DFT results

DFT (PBE) predicts that LaTiFe4Si4 (space group #12) (+3% uniaxial strain along [010], other dimensions held) has a calculated band gap of 0.00 eV.
r2SCAN meta-GGA predicts that TaMo3N4 (space group R-3m) (at 12 GPa) has a volume of 10.0 Å³/atom.
SevenNet-l3i5 (machine-learned potential) predicts that Hf2NbN3 (space group #164) has an energy of formation of -1.51 eV/atom.
PBE+D3(BJ) gives HfZrSe4 (space group C2/m) a lattice constant a of 13.72 Å, a lattice constant b of 3.730 Å, a lattice constant c of 6.449 Å, a density of 6.674 g/cm³, a mean distance to the nearest neighbour of 2.669 Å and a β of the conventional cell of 118.0 °.
DFT-LDA gives ordered Ba0.5Sr0.5HfO3 (space group #123) (remark: doubtful) a mean distance to the nearest neighbour of 2.210 Å and a lattice constant c of 8.196 Å.
DFT-LDA gives γ'-molybdenum monocarbide (space group #194) a density of states within about 0.2 eV of the Fermi level of 0.348 states/eV per atom.
DFT (PBE) gives a 2D slab of In3Se2S a mean electron mass of 0.20 m_e.
DFT (PBE) gives Co2FeAl (space group Fm-3m) a net moment of 1.25 μB/atom. Experimentally, it has a saturation moment per atom of 1.3 μB (Heusler, polycrystal, 4.2 K, SQUID magnetometry).
PBE+D3 predicts that InAl2GaO6 (space group R3) (+3% biaxial strain in the (0001) plane) has a mean electron mass of 0.26 m_e.
DFT (PBE) predicts that TiOHCl (space group Pmm2) (+1.6% biaxial strain in the (001) plane) has a density of states within about 0.2 eV of the Fermi level of 0.367 states/eV per atom, a mean Fermi velocity of 2.391 10⁵ m/s, a spin polarisation near the Fermi level of 1.91 % and a largest spin moment on one atom of 0.852 μB.
r²SCAN+rVV10 gives Hf3Zr3CN5 (space group P2/m) a volume of 11.9 Å³/atom.
r²SCAN+D3(BJ) predicts that PbGeAs2 (space group #160) has a volume of 30.2 Å³/atom.